Simulation summary

compound & space group & method & result \\
\hline
Al4SnSiSe2 & I-4 & r²SCAN+D3(BJ) & hole mass (harmonic mean over directions) 0.488 m_e; highest zone-centre vibration of the computed cell 438.3 cm⁻¹; energy of mixing from Al2SiSe and Al2SnSe in the I-42d structure 11.63 meV/atom \\
BeAg2SnSe4 & I-4 & DFT (PBEsol) & energy of formation -0.3 eV/atom \\